Relaxed structures from a DFT study of Al on Y's site next to Zr on Y's site in Y2O3 (Ia-3)

They can include metastable forms and reference structures, such as a clean host or a free molecule. Learned potentials proposed many of the starting structures, and made any amorphous part.

A periodic cell (AlO96Y62Zr, net moment 1 μB), relaxed in DD-r2SCAN (26.7% exact exchange):
160
Lattice="0 -10.5661 -10.5661 10.5661 0 10.5661 -10.5661 -10.5661 0" pbc="T T T"
O -1.488 -11.855 -9.413
O -4.12 -14.245 -9.308
O -6.549 -16.991 -8.963
Y -7.917 -18.447 -7.904
Y -4.934 -15.839 -7.921
Y -2.633 -13.213 -7.927
Y -0.272 -10.614 -7.882
O -6.547 -14.692 -6.883
O -4.008 -11.736 -6.9
O 1.296 -9.385 -6.899
O -6.359 -19.522 -6.611
O -1.162 -12.179 -6.555
O -4.136 -17.43 -6.537
O -1.551 -9.331 -6.458
O -8.96 -17.097 -6.422
O -3.667 -14.577 -6.446
Y -5.278 -13.205 -5.627
Y -0.006 -7.912 -5.63
Y -2.645 -16.19 -5.265
Y -7.923 -15.487 -5.271
Y -2.649 -10.897 -5.289
Y 2.657 -10.2 -5.3
Y 0.018 -13.207 -4.959
Y -5.269 -18.48 -4.928
O 1.618 -11.818 -4.164
O -3.669 -19.858 -4.123
O -6.882 -17.108 -4.13
O -1.585 -14.58 -4.139
O -3.696 -9.284 -4.143
O -1.161 -17.447 -4
O -6.436 -14.237 -4.001
O -4.124 -12.162 -4.024
O 1.151 -8.947 -4.018
O -1.185 -6.883 -4.03
O -4.014 -17.007 -3.665
O -9.303 -14.688 -3.669
O 1.278 -14.696 -3.739
O -1.253 -11.725 -3.704
O 4.022 -9.393 -3.692
Y -2.629 -13.207 -2.65
Y 2.637 -13.209 -2.686
Y -4.947 -10.551 -2.66
Y 0.339 -10.558 -2.652
Y 5.632 -10.566 -2.651
Y -2.676 -7.924 -2.663
Y -0.357 -5.292 -2.655
Y -2.627 -18.492 -2.621
Y -5.622 -15.844 -2.629
Y -0.318 -15.848 -2.647
Y -7.915 -13.212 -2.616
Y 2.636 -7.916 -2.644
O -1.248 -19.978 -1.585
O 1.268 -17.015 -1.578
O -4.005 -14.69 -1.606
O -6.557 -11.718 -1.579
O 4.018 -11.72 -1.618
O -1.288 -9.419 -1.599
O 1.257 -6.434 -1.595
O -1.148 -14.253 -1.271
O 1.158 -12.168 -1.29
O 6.46 -8.983 -1.264
O 4.13 -6.891 -1.278
O -1.148 -3.686 -1.263
O 3.669 -14.572 -1.191
O -9.379 -12.185 -1.168
O -3.662 -11.83 -1.182
O 6.895 -11.843 -1.16
O 1.593 -9.295 -1.161
O -4.145 -8.967 -1.242
O -1.614 -6.555 -1.168
O -1.591 -17.125 -1.138
O -6.882 -14.575 -1.128
Y 5.276 -13.207 -0.359
Y 0.018 -18.499 -0.318
Y -5.244 -13.197 -0.325
Y -0.016 -7.931 -0.343
Y 2.64 -16.177 -0.002
Y -2.65 -15.517 0.015
Y 2.642 -10.904 -0.006
Y -2.672 -10.226 0.007
Y 7.958 -10.245 0.007
Y 2.657 -5.641 0.007
Y -2.657 -4.952 -0.017
Y -7.861 -10.981 0.096
Y -0.006 -13.198 0.335
Y 5.294 -7.941 0.34
Y -5.3 -7.924 0.367
Y 0.03 -2.711 0.374
O 1.599 -14.568 1.154
O -1.614 -11.827 1.154
O 3.687 -9.302 1.167
O -3.687 -6.571 1.161
O 6.867 -6.556 1.171
O 1.167 -17.433 1.284
O -4.129 -14.267 1.261
O 4.121 -12.176 1.257
O -6.137 -11.907 1.251
O -6.875 -9.325 1.265
O -1.2 -8.961 1.274
O 9.468 -9.019 1.282
O 1.146 -6.89 1.274
O 1.685 -4.037 1.281
O 4.012 -6.463 1.542
O -1.274 -14.674 1.61
O 1.261 -11.712 1.596
O 6.576 -9.434 1.593
O -1.264 -4.163 1.589
O -4.098 -9.445 1.687
O 1.498 -1.474 1.868
Y 0.343 -15.827 2.648
Y -2.681 -13.207 2.613
Y 2.64 -13.199 2.64
Y -0.35 -10.561 2.646
Y 4.941 -10.574 2.637
Y 7.949 -7.931 2.629
Y 0.298 -5.359 2.65
Al 2.285 -2.968 2.634
Zr -5.655 -10.557 2.654
Y -2.67 -7.939 2.675
Y 2.69 -7.887 2.701
Y 5.516 -5.303 2.68
O 3.76 -3.758 3.349
O -4.066 -11.614 3.59
O 1.264 -9.408 3.709
O -1.302 -6.464 3.699
O 9.317 -6.431 3.674
O 1.166 -3.616 3.906
O 1.159 -14.228 4.023
O -1.192 -12.174 4.017
O 4.126 -9.023 4.021
O 6.53 -6.922 3.996
O 3.678 -11.848 4.134
O -1.607 -9.307 4.135
O 1.52 -6.538 4.143
O 6.788 -3.988 4.109
O 3.814 -1.045 4.079
Y 5.197 -2.565 4.84
Y -0.008 -7.947 4.976
Y 2.719 -4.961 5.166
Y -2.65 -10.909 5.283
Y 2.642 -10.234 5.301
Y 7.896 -5.615 5.255
Y -0.005 -13.198 5.635
Y 5.209 -7.826 5.564
O 8.96 -4.01 6.425
O 1.602 -11.842 6.483
O 3.593 -6.532 6.538
O 4.119 -3.665 6.455
O 6.424 -1.596 6.504
O 1.143 -8.987 6.599
O -1.268 -11.714 6.9
O 4.008 -9.395 6.882
O 6.523 -6.42 6.869
Y 4.907 -5.275 7.899
Y 7.909 -2.649 7.903
Y 0.364 -10.585 7.981
Y 2.648 -7.944 7.964
O 6.541 -4.126 8.954
O 4.134 -6.88 9.331
O 1.635 -9.342 9.503

A periodic cell (AlO96Y62Zr, charge +2, net moment 1 μB), relaxed in r2SCAN:
160
Lattice="0 -10.6089 -10.6089 10.6089 0 10.6089 -10.6089 -10.6089 0" pbc="T T T"
O -1.594 -11.883 -9.447
O -4.142 -14.34 -9.342
O -6.516 -17.132 -9.03
Y -7.936 -18.623 -8.015
Y -4.972 -15.9 -7.956
Y -2.652 -13.262 -7.958
Y -0.34 -10.614 -7.955
O -6.583 -14.764 -6.929
O -4.031 -11.771 -6.907
O 1.303 -9.437 -6.925
O -6.282 -20.081 -6.834
O -4.196 -17.537 -6.598
O -1.163 -12.221 -6.581
O -8.937 -17.22 -6.498
O -3.704 -14.647 -6.468
O -1.594 -9.337 -6.456
Y 0.01 -7.95 -5.657
Y -5.309 -13.258 -5.645
Y -2.66 -16.255 -5.301
Y -7.952 -15.574 -5.304
Y -2.656 -10.948 -5.299
Y 2.63 -10.237 -5.29
Y -5.272 -18.594 -4.968
Y -0.002 -13.265 -4.973
O -6.9 -17.214 -4.173
O -1.611 -14.642 -4.151
O 1.624 -11.874 -4.169
O -3.694 -19.94 -4.139
O -3.7 -9.335 -4.093
O -1.167 -17.515 -4.033
O -6.467 -14.311 -4.021
O -4.162 -12.205 -4.017
O 1.155 -9.002 -4.027
O -1.16 -6.92 -4.021
O -4.051 -17.099 -3.715
O 1.281 -14.75 -3.713
O -9.33 -14.748 -3.689
O -1.267 -11.773 -3.704
O 4.037 -9.436 -3.748
Y -0.334 -15.913 -2.655
Y -2.65 -13.257 -2.656
Y 2.66 -13.27 -2.652
Y 5.647 -10.613 -2.651
Y -2.648 -18.567 -2.641
Y -5.648 -15.907 -2.647
Y -7.958 -13.256 -2.632
Y -4.974 -10.607 -2.637
Y 0.324 -10.602 -2.64
Y -2.652 -7.934 -2.641
Y 2.652 -7.95 -2.647
Y -0.335 -5.301 -2.649
O -1.278 -20.055 -1.603
O 1.309 -17.068 -1.6
O -4.046 -14.719 -1.59
O 4.028 -11.771 -1.617
O -1.318 -9.467 -1.588
O 1.275 -6.47 -1.602
O -6.571 -11.763 -1.525
O -1.164 -14.307 -1.279
O -9.434 -12.203 -1.258
O 1.157 -12.224 -1.292
O 6.456 -9.005 -1.277
O 4.144 -6.905 -1.277
O -1.162 -3.7 -1.265
O -1.598 -17.181 -1.16
O 3.705 -14.66 -1.167
O -3.7 -11.862 -1.159
O 6.909 -11.882 -1.165
O 1.591 -9.336 -1.158
O -4.226 -8.928 -1.16
O -6.893 -14.61 -1.111
O -1.604 -6.583 -1.148
Y -0.002 -18.571 -0.343
Y 5.308 -13.263 -0.345
Y -5.275 -13.228 -0.306
Y -0.009 -7.959 -0.329
Y 2.659 -16.263 0.008
Y -2.653 -15.572 -0.003
Y 2.649 -10.956 -0.001
Y -7.929 -10.888 0.025
Y -2.691 -10.263 0.022
Y 7.955 -10.266 0.003
Y 2.659 -5.653 0.004
Y -2.651 -4.969 -0.012
Y -0.005 -13.263 0.338
Y 5.303 -7.963 0.347
Zr -5.348 -7.948 0.336
Y 0.008 -2.645 0.341
O -6.908 -9.108 0.89
O -1.633 -11.872 1.149
O -3.797 -6.698 1.079
O 1.608 -14.655 1.15
O 3.688 -9.338 1.162
O 6.916 -6.581 1.161
O 1.634 -4.015 1.168
O 1.202 -17.554 1.282
O -4.171 -14.306 1.281
O 4.142 -12.225 1.271
O -1.238 -9 1.284
O 9.459 -9.001 1.281
O 1.147 -6.912 1.28
O -1.288 -14.741 1.615
O -6.272 -11.852 1.561
O 1.256 -11.771 1.603
O 6.58 -9.45 1.613
O 4.028 -6.47 1.617
O -1.276 -4.156 1.602
O 1.317 -1.15 1.61
O -4.246 -9.51 1.657
Y -2.677 -13.252 2.619
Al -5.37 -10.608 2.614
Y 2.665 -2.655 2.628
Y 0.356 -15.922 2.651
Y 2.645 -13.257 2.651
Y -0.362 -10.61 2.651
Y 4.957 -10.611 2.654
Y -2.695 -7.979 2.68
Y 2.648 -7.963 2.657
Y 7.961 -7.963 2.654
Y 0.34 -5.305 2.651
Y 5.652 -5.325 2.653
O -4.216 -11.647 3.597
O 1.254 -9.454 3.699
O -1.315 -6.479 3.672
O 9.355 -6.466 3.701
O 4.045 -4.137 3.685
O 1.15 -14.315 4.028
O -1.226 -12.21 4.021
O 4.14 -9 4.04
O 6.474 -6.91 4.042
O 1.193 -3.669 4.009
O 3.689 -11.889 4.144
O -1.642 -9.333 4.137
O 6.935 -4.004 4.142
O 1.59 -6.573 4.153
O 3.534 -1.424 4.384
Y -0.01 -7.958 4.962
Y 5.342 -2.694 4.978
Y -2.683 -10.943 5.297
Y 2.646 -10.268 5.305
Y 7.974 -5.648 5.306
Y 2.659 -4.965 5.302
Y -0.007 -13.257 5.642
Y 5.307 -7.96 5.657
O 1.607 -11.885 6.473
O 3.702 -6.584 6.498
O 9.008 -4.028 6.469
O 1.165 -8.988 6.587
O 4.168 -3.71 6.575
O 6.474 -1.608 6.556
O -1.285 -11.751 6.893
O 4.028 -9.463 6.927
O 6.587 -6.461 6.915
Y 0.34 -10.613 7.961
Y 2.651 -7.98 7.964
Y 4.982 -5.305 7.961
Y 7.97 -2.645 7.958
O 6.59 -4.143 8.997
O 1.591 -9.342 9.45
O 4.245 -6.963 9.41

A periodic cell (AlO96Y62Zr, charge +1), relaxed in r2SCAN:
160
Lattice="0 -10.6089 -10.6089 10.6089 0 10.6089 -10.6089 -10.6089 0" pbc="T T T"
O -1.584 -11.887 -9.446
O -4.148 -14.313 -9.342
O -6.564 -17.152 -8.989
Y -4.957 -15.916 -7.955
Y -2.656 -13.268 -7.956
Y -7.929 -18.617 -7.943
Y -0.349 -10.618 -7.932
O -6.584 -14.764 -6.929
O -4.032 -11.774 -6.914
O 1.303 -9.453 -6.918
O -6.244 -19.791 -6.637
O -4.139 -17.513 -6.577
O -1.17 -12.223 -6.574
O -8.96 -17.218 -6.483
O -3.697 -14.644 -6.467
O -1.598 -9.338 -6.457
Y -5.307 -13.264 -5.65
Y 0.001 -7.954 -5.648
Y -2.646 -16.248 -5.284
Y -7.96 -15.567 -5.31
Y -2.659 -10.958 -5.297
Y 2.655 -10.316 -5.33
Y -5.271 -18.579 -4.957
Y 0.008 -13.25 -4.965
O -6.906 -17.206 -4.176
O -3.68 -19.932 -4.121
O -1.592 -14.635 -4.14
O 1.603 -11.874 -4.121
O -3.698 -9.333 -4.137
O -1.149 -17.516 -4.011
O -6.473 -14.311 -4.043
O -4.149 -12.222 -4.023
O 1.16 -9.013 -4.048
O -1.172 -6.895 -4.048
O -4.02 -17.09 -3.694
O 1.282 -14.758 -3.719
O -9.35 -14.739 -3.714
O -1.273 -11.772 -3.699
O 4.03 -9.462 -3.733
Y -5.654 -15.932 -2.669
Y -7.963 -13.268 -2.656
Y 2.652 -13.26 -2.654
Y 5.645 -10.602 -2.653
Y 2.648 -7.967 -2.67
Y -2.652 -7.948 -2.661
Y -0.35 -5.294 -2.667
Y -2.632 -18.564 -2.631
Y -0.325 -15.915 -2.641
Y -2.645 -13.264 -2.646
Y -4.954 -10.618 -2.639
Y 0.343 -10.61 -2.649
O -1.246 -20.063 -1.583
O 1.294 -17.08 -1.589
O -4.027 -14.779 -1.623
O -6.568 -11.774 -1.577
O 4.029 -11.767 -1.612
O -1.285 -9.452 -1.599
O 1.271 -6.46 -1.621
O -1.154 -14.311 -1.265
O 1.16 -12.224 -1.268
O 6.474 -9.005 -1.268
O 4.139 -6.93 -1.282
O -1.167 -3.676 -1.288
O -6.927 -14.674 -1.205
O 3.698 -14.647 -1.169
O -9.427 -12.225 -1.227
O 6.913 -11.88 -1.179
O 1.606 -9.333 -1.165
O -4.136 -9.01 -1.242
O -1.609 -6.571 -1.171
O -1.581 -17.194 -1.138
O -3.689 -11.89 -1.144
Y -5.318 -13.313 -0.366
Y 5.304 -13.258 -0.352
Y -0.001 -7.95 -0.353
Y 0.023 -18.583 -0.323
Y 2.671 -16.272 0.007
Y -2.644 -15.578 -0.003
Y 2.647 -10.955 0.001
Y -2.656 -10.26 0.007
Y 7.963 -10.268 0.006
Y 2.658 -5.653 -0.006
Y -2.658 -4.953 -0.022
Y -7.9 -11.037 0.084
Y 5.302 -7.965 0.344
Y -0.002 -13.26 0.353
Y -5.278 -7.972 0.363
Y -0.004 -2.674 0.356
O -3.692 -6.592 1.143
O 1.603 -14.659 1.156
O -4.139 -14.32 1.243
O -6.684 -12.609 1.228
O -1.613 -11.865 1.153
O 3.691 -9.34 1.163
O 6.908 -6.58 1.161
O 1.641 -4.019 1.22
O 1.214 -17.574 1.298
O 4.139 -12.223 1.271
O -1.171 -8.993 1.278
O 9.455 -9.004 1.293
O 1.154 -6.907 1.271
O -6.653 -9.609 1.389
O -1.298 -14.721 1.639
O 1.263 -11.768 1.62
O 6.58 -9.454 1.614
O 4.027 -6.472 1.603
O -1.272 -4.16 1.598
O -4.05 -9.434 1.744
O 1.299 -1.252 1.723
Y 0.348 -15.921 2.649
Y 2.65 -13.261 2.649
Y -2.72 -13.217 2.584
Y 5.631 -5.289 2.622
Zr 2.639 -2.657 2.638
Y -0.358 -10.598 2.659
Y 4.955 -10.613 2.654
Al -5.39 -10.179 2.71
Y 2.649 -7.963 2.653
Y 7.95 -7.954 2.656
Y -2.612 -7.912 2.672
Y 0.353 -5.308 2.658
O -4.366 -11.499 3.528
O 3.954 -4.095 3.583
O 1.268 -9.452 3.715
O 9.334 -6.455 3.694
O -1.259 -6.445 3.727
O 1.14 -14.307 4.021
O -1.276 -12.199 4.015
O 4.144 -9.001 4.034
O 6.45 -6.873 4.025
O 1.188 -3.655 3.983
O 3.688 -11.889 4.149
O 1.612 -6.572 4.149
O 6.848 -3.935 4.122
O 3.388 -1.446 4.117
O -1.607 -9.313 4.156
Y 5.203 -2.564 4.872
Y 0.013 -7.954 4.99
Y -2.709 -10.913 5.279
Y 2.655 -10.267 5.316
Y 7.937 -5.61 5.285
Y 2.654 -4.947 5.292
Y -0.028 -13.24 5.627
Y 5.304 -7.953 5.649
O 8.991 -4.009 6.444
O 1.592 -11.883 6.473
O 3.691 -6.574 6.467
O 4.146 -3.679 6.529
O 6.429 -1.58 6.502
O 1.166 -9.005 6.62
O -1.296 -11.727 6.891
O 4.04 -9.454 6.92
O 6.58 -6.454 6.903
Y 4.957 -5.295 7.939
Y 7.938 -2.637 7.923
Y 0.358 -10.623 7.988
Y 2.673 -7.972 7.98
O 6.574 -4.132 8.98
O 4.171 -6.926 9.354
O 1.683 -9.353 9.542

A periodic cell (AlO96Y62Zr, net moment 1 μB), relaxed in r2SCAN:
160
Lattice="0 -10.6089 -10.6089 10.6089 0 10.6089 -10.6089 -10.6089 0" pbc="T T T"
O -1.496 -11.905 -9.454
O -4.139 -14.303 -9.344
O -6.577 -17.058 -8.999
Y -4.954 -15.904 -7.954
Y -2.644 -13.266 -7.959
Y -7.949 -18.523 -7.936
Y -0.272 -10.656 -7.915
O -6.575 -14.754 -6.911
O -4.022 -11.782 -6.928
O 1.302 -9.425 -6.926
O -6.385 -19.604 -6.638
O -4.155 -17.501 -6.566
O -1.164 -12.228 -6.584
O -3.682 -14.634 -6.471
O -1.559 -9.367 -6.482
O -8.996 -17.169 -6.447
Y -0.006 -7.945 -5.652
Y -5.3 -13.259 -5.649
Y -2.656 -16.255 -5.286
Y -7.955 -15.551 -5.293
Y -2.659 -10.94 -5.31
Y 2.667 -10.244 -5.321
Y 0.017 -13.26 -4.979
Y -5.291 -18.556 -4.949
O -1.592 -14.637 -4.158
O 1.625 -11.868 -4.182
O -3.711 -9.32 -4.162
O -3.684 -19.937 -4.141
O -6.91 -17.179 -4.149
O -1.164 -17.518 -4.014
O -6.461 -14.295 -4.015
O -4.143 -12.212 -4.038
O 1.154 -8.984 -4.032
O -1.188 -6.911 -4.044
O 1.286 -14.759 -3.752
O -4.029 -17.074 -3.681
O -9.339 -14.749 -3.684
O -1.261 -11.77 -3.719
O 4.036 -9.434 -3.707
Y -0.319 -15.912 -2.658
Y -2.639 -13.26 -2.661
Y 2.647 -13.263 -2.695
Y -4.968 -10.594 -2.67
Y 0.339 -10.601 -2.662
Y 5.654 -10.609 -2.662
Y -2.686 -7.957 -2.673
Y 2.647 -7.948 -2.655
Y -0.357 -5.314 -2.665
Y -2.638 -18.566 -2.632
Y -5.645 -15.909 -2.641
Y -7.948 -13.265 -2.627
O -1.256 -20.061 -1.592
O 1.276 -17.081 -1.585
O -4.019 -14.751 -1.612
O -6.585 -11.762 -1.584
O 4.033 -11.766 -1.624
O -1.294 -9.46 -1.605
O 1.264 -6.459 -1.603
O -1.151 -14.311 -1.278
O 1.161 -12.217 -1.297
O 6.484 -9.019 -1.271
O 4.148 -6.919 -1.285
O -1.152 -3.701 -1.27
O 3.684 -14.629 -1.194
O -9.42 -12.234 -1.176
O -3.678 -11.881 -1.183
O 6.923 -11.892 -1.163
O 1.6 -9.33 -1.164
O -4.163 -9.004 -1.25
O -1.62 -6.584 -1.171
O -1.598 -17.195 -1.14
O -6.909 -14.632 -1.131
Y 5.298 -13.26 -0.36
Y 0.018 -18.574 -0.319
Y -5.266 -13.251 -0.326
Y -0.016 -7.962 -0.342
Y 2.651 -16.243 -0.002
Y -2.66 -15.58 0.014
Y 2.653 -10.946 -0.005
Y -2.682 -10.268 0.007
Y 7.99 -10.287 0.007
Y 2.667 -5.661 0.007
Y -2.667 -4.973 -0.017
Y -7.896 -11.024 0.096
Y -0.005 -13.251 0.336
Y 5.315 -7.972 0.34
Y -5.322 -7.957 0.368
Y 0.029 -2.721 0.374
O 1.606 -14.625 1.156
O -1.619 -11.877 1.157
O 3.704 -9.337 1.169
O -3.701 -6.6 1.163
O 6.895 -6.582 1.174
O 1.17 -17.504 1.291
O -4.148 -14.323 1.268
O 4.14 -12.226 1.265
O -6.172 -11.965 1.261
O -6.903 -9.361 1.264
O 9.508 -9.055 1.289
O -1.201 -8.998 1.282
O 1.148 -6.916 1.281
O 1.695 -4.049 1.284
O 4.027 -6.485 1.549
O -1.281 -14.736 1.616
O 1.268 -11.758 1.603
O 6.604 -9.473 1.6
O -1.271 -4.182 1.595
O -4.111 -9.486 1.692
O 1.503 -1.471 1.874
Y -2.69 -13.261 2.623
Y 4.962 -10.616 2.647
Y 7.98 -7.962 2.64
Al 2.3 -2.973 2.645
Y 0.344 -15.892 2.659
Y 2.651 -13.253 2.651
Zr -5.678 -10.603 2.665
Y -0.35 -10.604 2.657
Y -2.68 -7.972 2.685
Y 2.702 -7.918 2.712
Y 0.301 -5.378 2.661
Y 5.54 -5.322 2.689
O 3.78 -3.782 3.366
O -4.08 -11.661 3.606
O 1.271 -9.448 3.725
O -1.309 -6.487 3.713
O 9.351 -6.456 3.689
O 1.172 -3.627 3.923
O 1.161 -14.286 4.037
O -1.194 -12.222 4.031
O 4.145 -9.06 4.036
O 6.55 -6.948 4.011
O 6.819 -4.003 4.128
O 3.822 -1.061 4.094
O 3.693 -11.898 4.153
O -1.614 -9.342 4.154
O 1.528 -6.564 4.163
Y 5.22 -2.578 4.863
Y -0.008 -7.978 4.997
Y 2.728 -4.978 5.188
Y -2.661 -10.952 5.305
Y 2.652 -10.277 5.322
Y 7.928 -5.638 5.277
Y 5.231 -7.861 5.589
Y -0.005 -13.251 5.657
O 8.997 -4.024 6.449
O 1.608 -11.891 6.507
O 4.139 -3.679 6.484
O 6.448 -1.603 6.533
O 1.146 -9.022 6.628
O 3.61 -6.56 6.558
O -1.275 -11.759 6.927
O 4.023 -9.436 6.91
O 6.552 -6.446 6.897
Y 4.928 -5.297 7.931
Y 7.942 -2.66 7.936
Y 0.364 -10.627 8.012
Y 2.659 -7.976 7.996
O 6.569 -4.145 8.99
O 4.154 -6.908 9.366
O 1.641 -9.377 9.543
